Simulation summary

With vdW-DF3-opt1, we obtain for monoclinic Ca3MgN2Sb2Zn2 [Pm] a near-Fermi-level density of states (DOS, window half-width ≈ 0.2 eV) of 0.049 states/eV per atom.
With HSE06+D3(BJ), we obtain for trigonal Pt2Se7TeV2 [P3m1] (ferromagnetic configuration) (remark: doubtful: the run may have ended in a false, metastable or unconverged electronic or spin state) a near-Fermi-level density of states (DOS, window half-width ≈ 0.4 eV) of 0.229 states/eV per atom, an electron spin polarization in an energy window around E_F of 50.72 % and a largest on-site spin moment of 1.807 μ_B.
With r2SCAN+rVV10, we obtain for trigonal Mo2O8Zr [P-3m1] (P = 4.5 GPa) a hole effective mass m_h* harmonically averaged over directions of 2.304 m_e.
With SevenNet-0 (machine-learned potential), we obtain for cubic Co2O3 [Ia-3] a B_0 of 58 GPa.